Simulation summary

Crystal & Symmetry & System & Functional & Remark & Result \\
\hline
PtRu2Sc3 (110) & No. 123 & 9.1 Å thick layer & DFT (r2SCAN) & - & specific surface energy 1.96 J m-2 \\
Ac2SH4 & No. 166 & point defect V_Ac^×, vs. pure elements, 49 atoms/cell & DFT-LDA & doubtful: it includes the strain energy of another functional's geometry & formation energy 8.57 eV \\
Au8Al & I4/mmm & (101) surface, 14.4 Å film & DFT (PBEsol) & - & specific surface energy 1.19 J m-2 \\
Rh9La3P2 & No. 164 & point defect V_P^×, vs. pure elements, 28 atoms/cell & hybrid DFT (HSE06) & doubtful: it includes the strain energy of another functional's geometry & formation energy 4.74 eV \\
LiNa2PSe4 (100) & No. 82 & 3.6 Å thick layer & DFT (PBEsol) & - & CBM depth below vacuum 3.45 eV \\
ordered Cs0.4Li0.6I (010) & No. 12 & 4.7 Å thick layer & hybrid DFT (HSE06) & - & CBM depth below vacuum 1.76 eV \\
GaAlSe3 & - & Sn substituting for Ga in a sheet, 1 in 6 & rev-vdW-DF2 & - & E_vac − E_VBM 5.72 eV \\
HgCu2GeTe3S & No. 8 & - & DFT (r2SCAN) & - & avg. distance from S to its 4 NNs 2.390 Å; avg. distance from Te to its 4 NNs 2.656 Å \\
YPd2Zn4 & P42/mnm & (100) surface, 11.0 Å film & DFT (PBEsol) & - & work function Φ 4.21 eV \\
ordered Bi2Te2Se0.5S0.5 & No. 10 & - & GFN1-xTB (tight binding) & doubtful: it relaxed to a cell whose proportions differ from the given one's by over 8% & arithmetic mean of the Voigt and Reuss shear moduli 15.20 GPa; Young's modulus (Voigt–Reuss–Hill average) 41.99 GPa; Γ-point frequency of the computational cell's topmost phonon branch 263.0 cm-1; polycrystalline Poisson's ratio ν (Hill average) 0.381 \\
ZnY3N & No. 63 & - & DFT (PBEsol) & - & K_0 78 GPa \\
Al3Cu2 & No. 164 & - & DFT-LDA & - & DOS within ~0.4 eV of E_F 0.274 states/eV per atom \\
Ga4Rh & No. 114 & - & DFT (PBEsol) & - & cell volume per atom 16.0 Å³ per atom \\
Tl4InBr5 & I4/m & (100) surface, 15.5 Å film & vdW-DF3-opt1 & - & CBM depth below vacuum 3.41 eV \\
ordered Ga0.5Al0.125In0.375As0.5Sb0.5 & No. 8 & - & DFT (PBEsol) & - & cell volume per atom 28.2 Å³ per atom \\
V2PdTe6 & - & free-standing 2D crystal & DFT (r2SCAN) & - & work function Φ 4.96 eV \\